With rev-vdW-DF2 with spin-orbit coupling, we obtain for a 6-layer stack of MoS2 in AbA BcB CaC BcB AbA BcB stacking (sites lettered from the bottom, anions in capitals) (remark: not checked against measurements) a CBM weight on layer 5 from the bottom of 34 % and a CBM weight on layer 6 from the bottom of 11 %.

Calculations on a 6-layer stack of WSe2 in AbA BcB AbA CaC AbA BcB stacking (sites lettered from the bottom, anions in capitals) with rev-vdW-DF2 with spin-orbit coupling (remark: not checked against measurements) yield a CBM weight on layer 5 from the bottom of 20 % and a CBM weight on layer 6 from the bottom of 5 %.